Calculated properties

[DFT-PBEsol] Fe5Ni2Pt (space group Pm), at 6 GPa: density of states within about 0.2 eV of the Fermi energy = 1.078 states/eV per atom, degree of spin polarisation around E_F = -40.11 %, largest atomic spin magnetic moment = 2.540 μ_B